{"formula": "MnFe₂SiGe", "sg": "Pmm2, No. 25", "xc": "PBEsol", "density of electronic states g(E) within roughly 0.4 eV on either side of the Fermi level [states/eV per atom]": 0.937, "electron spin polarization in an energy window around EF [%]": -23.94, "largest single-site spin moment (m_max) [μB]": 2.404, "configurational energy (P2/m ordering taken as zero) [meV atom⁻¹]": 0.829}